| Formula | Symmetry | Functional | Strongest infrared line wavenumber [cm⁻¹] | Intensity of the strongest IR band [km/mol] | Combined IR intensity of all vibrational modes [km/mol] | Highest polar longitudinal optical phonon frequency [cm⁻¹] |
|---|---|---|---|---|---|---|
| TbFe3B4O12 | R32, #155 | r2SCAN+U and HSE06 | 1224 | 8989 | 22077 | 1427 |
| CoCu2SiO5 | C2/m, #12 | r2SCAN+U and HSE06 | 933 | 847 | 5361 | 1006 |
| IrIn6O12 | R-3, #148 | r2SCAN and HSE06 | 379 | 3951 | 19325 | 695 |
| CrBa2O5 | C2/m, #12 | DFT-r2SCAN | 876 | 808 | 4573 | 976 |
| SrBa2TeO6 | R-3, #148 | DFT-r2SCAN | 636 | 1673 | 6565 | 712 |
| BaSb | P-62m | r2SCAN+rVV10 and r2SCAN | 116 | 86.0 | 219 | 139 |
| Ca2HfRuO6 | P21/c | PBEsol+U | 552 | 1944 | 12466 | 728 |
| SnMg2GeP4 | I-4, #82 | DFT-r2SCAN | 349 | 1023 | 3098 | 404 |
| AuEu3O6 | P-1, #2 | PBEsol+U | 313 | 1312 | 7375 | 662 |
| MoSe2 | P-6m2, #187 | r2SCAN+rVV10 and r2SCAN | 287 | 68.9 | 91.9 | 355 |
| BaCu2Ge3O9·H2O | Cmcm, #63 | r2SCAN and HSE06 | 3386 | 2562 | 12693 | 3415 |
| WCs2Se4 | Pnma, #62 | r2SCAN+rVV10 and r2SCAN | 315 | 154 | 557 | 328 |
| Ga10PtSr3O20 | C2/m, #12 | DFT-r2SCAN | 539 | 2494 | 19284 | 848 |
| MnLa2O2Se2 | Cmc21, #36 | r2SCAN and HSE06 | 303 | 1215 | 4904 | 552 |
| WSr3O6 | P21/c, #14 | DFT-r2SCAN | 308 | 1282 | 9988 | 705 |
| In4Se3S | P63mc, #186 | r2SCAN+rVV10 and r2SCAN | 245 | 502 | 1346 | 270 |
| Ca3AsN | Pm-3m | DFT-r2SCAN | 368 | 3799 | 5252 | 475 |
| Ga2Mg2SrN4 | Cm, #8 | DFT-r2SCAN | 463 | 1323 | 8358 | 737 |
| PdAgBaF6 | P1, #1 | r2SCAN and HSE06 | 511 | 421 | 1892 | 573 |
| Ba4NiSbO8 | Cmmm | r2SCAN+U and HSE06 | 311 | 1962 | 10037 | 640 |
| ZnMgCaF6 | P-31c, #163 | DFT-r2SCAN | 384 | 719 | 2262 | 550 |
| 1T-ZrS2 | P-3m1 | r2SCAN+rVV10 and r2SCAN | 163 | 2360 | 2461 | 350 |
| NiGeF6 | P-31c, #163 | r2SCAN+U and HSE06 | 587 | 447 | 2018 | 691 |
| Ag2SiS3 | Cmc21, #36 | DFT-r2SCAN | 567 | 616 | 2125 | 602 |
| CrSbS3 | Pnma | r2SCAN+rVV10 and PBEsol+U | 219 | 355 | 2213 | 365 |
| AlZnON | Pca21, #29 | DFT-r2SCAN | 829 | 410 | 2906 | 936 |
| C6H6Li2O6 | C2/m, #12 | r2SCAN+rVV10 and r2SCAN | 3514 | 3724 | 15666 | 3566 |
| cubic antiperovskite Sr3SbN | - | r2SCAN+rVV10 and r2SCAN | 253 | 4078 | 4766 | 361 |
| CrAlCa2O5 | Ima2, #46 | r2SCAN+U and HSE06 | 796 | 953 | 7182 | 902 |
| Mg3Cs4H10 | Cmce, #64 | DFT-r2SCAN | 704 | 4683 | 28764 | 1265 |
| Al2Ca3P4 | C2/c, #15 | DFT-r2SCAN | 403 | 932 | 5728 | 456 |
| In2Sr3As4 | Pnnm, #58 | r2SCAN+rVV10 and r2SCAN | 170 | 799 | 2347 | 227 |